Calculated properties

formula	theory	interface energy [J/m²]
VPd₂ deposited on indium arsenide (001)	r2SCAN	0.42